Compound, Symmetry, System, Theory, Quadrupole coupling eQVzz/h of ¹¹B [MHz], Field-gradient asymmetry η, Net spin on the atom (in its Voronoi cell) [electrons], Net s spin on the atom (in its PAW sphere) [electrons], Net p spin on the atom (in its PAW sphere) [electrons]
h-BN, P63/mmc, "N(B)-B(N), at the measured lattice, charge +1, spin 1/2, about Cs symmetry, nucleus: B with 3 N at 1.39 to 1.55 Å, 2.45 Å from the atom with the most spin", hybrid DFT (HSE06), 3.38, 0.61, 0.013, -0.002, 0.001